First-principles data

aqueous complexation reaction [Cu(H2O)6]2+ + C3H4N2 = [Cu(C3H4N2)(H2O)5]2+ + H2O, ligand, in any protonation state: pyrazole by PBE0-D3(BJ)/SMD//B3LYP-D4 with no outer waters (remark: the same calculation in ωB97M-V/SMD missed its lab check; the method's mean absolute error on like measurements is 8.8 log units) -> decadic logarithm of the complexation constant at 25 °C 4.9
interstitial H near the interface of pseudomorphic Al0.5Ga0.5N on GaN(0001), 2.4 Å into the Al0.5Ga0.5N from interface 1, the Ga face, (0001), of GaN against Al0.5Ga0.5N, bonded to 1 N at charge +1, bonded to 2 Al + 1 Ga at charge -1 by HSE06 (remark: one site in one model; a metastable level; this method missed its lab check) -> defect level above the GaN VBM for a change of charge from 0 to -1 with atoms frozen in the initial-state geometry 3.11 eV, reorganisation energy released in charge state -1 after vertical charge transition from 0 1.21 eV, defect level above the GaN VBM for a change of charge from -1 to 0 with atoms frozen in the initial-state geometry 0.87 eV, reorganisation energy released in charge state 0 after vertical charge transition from -1 1.04 eV, ΔQ (0/-1) 1.8 amu^½ Å
amorphous InGaZnO4 (cooled at 270 K/ps), Ga atom (bonded to 4 O; 3.75 Å from the defect) at an O vacancy (charge +2; the missing O was bonded to 3 In and 1 Ga; nearest metals In at 2.0 Å, In at 2.2 Å, Ga at 2.8 Å, In at 2.8 Å and In at 3.5 Å) by LAK on r²SCAN geometries (remark: such values missed their lab check; a learned potential made the glass; the structure isn't a minimum in HSE06; includes a lasting rearrangement of the glass) -> ⁷¹Ga C_Q -8.8 MHz
amorphous mixed oxide of indium, gallium and zinc in the atomic proportions 3:1:1, In atom (bonded to 5 O; 3.47 Å from the defect) at an O vacancy (charge +2; the missing O was bonded to 2 In and 2 Zn; nearest metals Zn at 2.2 Å, In at 2.4 Å, In at 2.5 Å, Zn at 2.7 Å and Ga at 3.4 Å) by r2SCAN (remark: not checked against measurements; a learned potential made the glass; without the cell's charged background, about 0.2 eV higher per unit of positive charge; with the core hole its sign may differ) -> initial-state In 1s core-level binding energy shift relative to the In average in the defect-free film 0.02 eV, ΔEB(In 1s, initial state) with respect to the same site in the defect-free cell -0.16 eV
monoclinic HfO2 (space group P21/c), substitutional La impurity at the Hf site, charge +2, spin 3/2, about C1 symmetry, nucleus: O with 1 O at 2.09 Å and 4 Hf at 2.20 to 2.45 Å, 7.0 Å from the atom with the most spin by HSE06 (remark: a lower, rearranged state exists) -> ¹⁷O A-tensor eigenvalue of smallest magnitude -0.18 MHz, ¹⁷O A-tensor eigenvalue of intermediate magnitude -0.49 MHz, largest-magnitude principal value of the ¹⁷O hyperfine tensor -74.3 MHz, A_iso^core(¹⁷O) 21.1 MHz
bilayer α-In2Se3 with oppositely polarized layers (tetrahedral sides outward) in AbBcA BaCcB registry, bottom-up stacking notation, uppercase anions, clamped-ion calculation in an external out-of-plane field D/ε0 (up is positive), top-minus-bottom vacuum potential difference with the external ramp removed by r²SCAN+rVV10 (remark: not checked against measurements) -> electrostatic potential jump at a displacement field of -2 V/nm -3368.7 mV, electrostatic potential jump at a displacement field of -1 V/nm -1675.3 mV, electrostatic potential jump at a displacement field of -0.4 V/nm -659.6 mV, electrostatic potential jump at a displacement field of 0 V/nm 17.4 mV, electrostatic potential jump at a displacement field of 0.4 V/nm 694.4 mV, electrostatic potential jump at a displacement field of 1 V/nm 1709.9 mV
monoclinic ZrO2 (space group P21/c), Al–C complex (Al_Zr–C_O), charge +3, at a 3-fold site of O, C1 symmetry, local vibrational mode: the highest of 3, mainly a stretch of O-C by r2SCAN -> fractional contribution of the defect's carbon atom to the kinetic energy of the mode 0.61, squared amplitude of the normalised mass-weighted eigenvector on one O atom at a distance of 1.27 Å from the defect C 0.37
SiH4 adsorbed on bare TiN(100), coverage 0.86 per nm², intact by rev-vdW-DF2 -> shortest bond length between an Si atom of the adsorbate and an N atom of the surface 1.77 Å
gaseous PtI4⁺, doublet, rearranged, cation of: platinum tetraiodide by ωB97X-D3(BJ) -> zero point energy (ZPE) 0.075 eV, smallest harmonic wavenumber 36 cm^-1, maximum harmonic wavenumber ν̃_max 256 cm^-1
cyclo[CCCCHCHCH](ads) → CCHCHCHCC(ads) on Ir(211) by harmonic transition-state theory on rev-vdW-DF2 (remark: this method missed its lab check on barriers) -> log10 of the rate constant of the forward reaction in s⁻¹ at 200 °C 3.2, log10 of the rate constant of the forward reaction in s⁻¹ at 300 °C 4.9, log10 of the rate constant of the forward reaction in s⁻¹ at 400 °C 6.1, log10(k_rev/s⁻¹) at 300 °C 2.5
amorphous Al2O3 with 7.2 OH per nm², reaction O-H* + Hf(OiPr)4 → O-Hf(OiPr)3* + iPrOH (Hf(OiPr)4 = tetraisopropoxohafnium), 2.22 nm² cell, gas at 10 Pa by transition-state theory on ωB97M-V//r²SCAN+rVV10 (remark: r2SCAN+rVV10 missed its lab check on sticking probabilities; a higher saddle may lie on the way; an upper limit; no saddle was found; one patch of a glass that a learned potential made; the slab has a lower form) -> log10 of the reactive uptake coefficient at 250 °C 0.0
amorphous In-Ga-Zn oxide (In:Ga:Zn = 1:2:1), Zn atom (bonded to 4 O at 1.95 to 2.01 Å), defect-free, quenched sample 4 by r²SCAN with semicore states (remark: such values missed their lab check; a learned potential made the glass) -> ⁶⁷Zn quadrupolar coupling constant C_Q -17.7 MHz
ZrCl4/Si(100)-p(2×2), clean surface with buckled dimers, coverage 0.85 per nm², reacted: split into ZrCl2 (on Si) and 2 × Cl (on Si), 2 Zr-Cl bonds opened by rev-vdW-DF2//r²SCAN+rVV10 (remark: the same calculation in r2SCAN+rVV10 missed its lab check; other products may be lower) -> reactive adsorption energy relative to the gas-phase molecule (negative = exothermic) -2.21 eV
O at the coincidence interface of Rh(111) with O-terminated α-quartz SiO2(0001), one solute atom per 0.81 nm², matched at 13:4 surface cells, rotated by 13.9°, SiO2 strained by -1.5% and -1.5% by PBEsol (remark: not checked against measurements; an idealized interface, with no sites tried inside the SiO2) -> lowest segregation energy, referenced to an interstitial site in bulk Rh (negative values favour segregation) -2.29 eV
Si0.5Ge0.5(100)-(2×1), with one H on each dimer atom, then modified (H replaced by F: 4.9 per nm²), recoil ejection of SiF3 from the surface, kick along the outward normal to the group SiF3 as a whole, which has 1 Si-Ge bond to the surface and whose Si lies 0.89 Å below the highest atom, 1.22 nm² cell at 0 K by HSE06 on r²SCAN geometries (remark: not checked against measurements) -> unrelaxed removal energy of neutral SiF3 (all atoms fixed) 2.88 eV
Al2O3-covered GaN(0001), O vacancy (charge 0; 0.8 Å into the amorphous Al2O3 from the interface at the Ga face (0001) of GaN; nearest its centre are Al at 1.5 Å, Ga at 1.6 Å and Al at 2.1 Å) in a stack by PBEsol on HSE06 geometries (remark: atoms' shifts narrowly missed their lab check; one small model of the interface; the glass has partly ordered) -> defect-induced Al 2p BE shift in the initial-state approximation (one atom, 3.4 Å from the defect center) -0.04 eV, mean initial-state Ga 2p core-level shift (CLS) in binding energy due to the defect for 2 atoms at 3.5 Å from its centre -0.04 eV, defect-induced O 1s BE shift in the initial-state approximation (one atom, 3.6 Å from the defect center) -0.11 eV
clean W(110), reaction H2O → OH* + H* (dissociative adsorption), 1.13 nm² supercell by transition-state theory on r²SCAN+rVV10 (remark: this method missed its lab check on barriers) -> common logarithm of the rate constant in s⁻¹ for the adsorbed reactant to cross the barrier at 100 °C 8.6, common logarithm of the rate constant in s⁻¹ for the adsorbed reactant to cross the barrier at 200 °C 9.3, common logarithm of the rate constant in s⁻¹ for the adsorbed reactant to cross the barrier at 300 °C 9.8, common logarithm of the rate constant in s⁻¹ for the adsorbed reactant to cross the barrier at 400 °C 10.2
alpha-quartz SiO2 (space group P3221), B in an interstitial position, charge -1, atom: B with 1 O at 1.31 Å and 2 Si at 1.96 to 1.98 Å, part of the defect by PBEsol ΔSCF on r²SCAN geometries (remark: such values missed their lab check, which had only other elements) -> B 1s binding energy minus that of boron substituting for silicon in charge state -1 -3.00 eV
otherwise hydrogen-covered (000-1) face of 4H-SiC with bilayer steps, reaction C2H2(g) → C2H2* (addition to dangling bonds; one C atom bonds to each site) at an atom of a step's edge and a top atom bonded to it (bare Si and bare C), 2.62 nm² supercell by rev-vdW-DF2//r²SCAN+rVV10 (remark: not checked against measurements) -> ΔE_ads before reaction (negative if bound) -0.35 eV, energy of the product relative to the separated reactants -2.70 eV
single Co atom on free-standing monolayer 1H-WS2 with a single W vacancy by RPBE on r²SCAN+rVV10 geometries (remark: the same calculation in r2SCAN+rVV10 missed its lab check) -> −ΔE_ads at the most stable site, relative to the free atom 6.90 eV, energy of the lowest-energy site referenced to the adatom on the pristine sheet -5.20 eV
reaction SiH3Cl(g) + e⁻ → SiH3⁺(g) + Cl(g) + 2e⁻ by B2GP-PLYP-D3(BJ)//ωB97X-D3(BJ) (remark: not checked against measurements) -> thermochemical reaction threshold ΔE(0 K) 12.59 eV
4H-SiC:P (P63mc, [P] = 1.3×10²¹ cm⁻³, 2.78% of C sites), periodic array of neutral dopants, site beside 4 Si (hexagonal), at the undoped r2SCAN lattice, a competing form, moved to the site beside 4 Si (quasi-cubic), site symmetry 3m by r2SCAN (remark: not checked against measurements) -> energy with respect to the energetically favoured geometry of site symmetry 3m 0.02 eV, avg. NN bond length at the P atom 2.136 Å, min. NN distance of P 2.133 Å, maximum P–ligand bond length 2.145 Å, shift of P away from its nominal lattice site 0.02 Å
reaction TiCp2* → Ti(cyclo[CCHCHCHCH])(Cp)* + H* on Al-terminated Al3Ti(110) by rev-vdW-DF2 (remark: this method puts whole depositions too far uphill; a bond is so stretched that an adsorbate may be little more than its pieces) -> ΔrE for separately adsorbed species -0.30 eV
Sn-doped 3C-SiC (F-43m, 7.6×10²⁰ cm⁻³, 1.56% of C sites substituted), neutral dopants on a regular lattice, r2SCAN cell of the dopant-free crystal, SOC off by HSE06 on r²SCAN geometries (remark: not checked against measurements) -> theoretical mean energy of the second-lowest Sn p level in the gap (above the valence band edge) 1.10 eV, theoretical bottom of the second-lowest Sn p level in the gap (above the valence band edge) 1.00 eV, theoretical top of the second-lowest Sn p level in the gap (above the valence band edge) 1.22 eV, filling of the second-lowest Sn p level in the gap 100 %, share on Sn of the second-lowest Sn p level in the gap 32 %